Crystal, Symmetry, Functional, Result
KTl2UBr6, R3, r2SCAN+U, atomic volume 40.2 A^3/atom
MgNiFe4O8, R3m, r2SCAN+U shifted to the HSE06 gap, direct optical absorption onset E_onset at 1 μm⁻¹ 3.49 eV; calculated absorption onset relative to the band gap 0.77 eV; direct optical absorption onset E_onset at 10 μm⁻¹ 3.72 eV; coefficient of direct absorption for 589 nm light 0.00 per μm; ideal PCE at 0.5 μm absorber thickness (direct transitions only) 1.0 %
BaAg2Te2, Pnma, r2SCAN+rVV10 shifted to the HSE06 gap, refractive index n along [100] at λ = 589 nm 3.54; refractive index along the b axis at 589 nm 3.22; refractive index at 589 nm for light polarized along c 3.83
ZrMn4Al, F-43m, DFT (r2SCAN), imaginary part of the interband dielectric function at 0.5 eV 77; imaginary part of the interband dielectric function at 0.75 eV 58; imaginary part of the interband dielectric function at 1 eV 47; imaginary part of the interband dielectric function at 1.25 eV 41; imaginary part of the interband dielectric function at 1.5 eV 40; imaginary part of the interband dielectric function at 2 eV 27
Pd5PtAu6, Immm, DFT (r2SCAN), average Bader volume per Pd atom 15.0 Å^3; average Bader volume per Pt atom 17.1 Å^3; average Bader volume per Au atom 17.0 Å^3
NaCu3TiSe4, P-43m, hybrid DFT (HSE06), calculated bandgap energy 2.38 eV
Cs3La2ScSe6, C2/m, r2SCAN+rVV10, magnitude of e²qQ/h at the Sc site 1.27 MHz; position of the highest-frequency peak in the scandium NQR spectrum 0.263 MHz
LiAc3Fe2O9, P-3m1, r2SCAN+U, formation energy from the elements -2.77 eV per atom
SrCu2(TeO3)2Cl2, P21, r2SCAN+U, Curie transition temperature 15 K; magnetic transition temperature from mean-field theory (MFT) 45 K; paramagnetic Curie–Weiss temperature -50 K; spin-wave bandwidth 22 meV
ZrMnPt2, I-4m2, DFT (r2SCAN), shear modulus μ 70.9 GPa; E 188 GPa; transverse contraction ratio 0.33; crystal density 13.6 g cm⁻³; B 182 GPa; A^U 0.51
CaPt2In3, Pn-3m, DFT (r2SCAN), real part of the dielectric constant at a wavelength of 633 nm -13; absorptive part ε2 of the complex permittivity for 633 nm light 11
Ti3Fe5, P4/mmm, DFT (r2SCAN), average Bader volume per Ti atom 10.2 Å^3; average Bader volume per Fe atom 15.0 Å^3
Li2PdF6, P42/mnm, DFT (r2SCAN), elastic constant C11 76.6 GPa; elastic constant C12 57.0 GPa; elastic constant C13 32.4 GPa; elastic constant C33 112 GPa; elastic constant C44 32.4 GPa; elastic constant C66 44.5 GPa
C14H13NO4, Pc, r2SCAN+rVV10, E(VB) − E(VB−1) 0.03 eV
TiNiBi, Pmma, r2SCAN+rVV10, reflectivity at 450 nm 57 %; reflectivity at 550 nm 51 %; reflectivity at 633 nm 54 %; reflectivity at 650 nm 55 %
Ba2Sb3, P21/c, r2SCAN+rVV10 shifted to the HSE06 gap, calculated absorption onset relative to the band gap 0.22 eV; direct optical absorption onset E_onset at 10 μm⁻¹ 1.08 eV; coefficient of direct absorption for 589 nm light 38 per μm; ideal PCE at 0.5 μm absorber thickness (direct transitions only) 20.1 %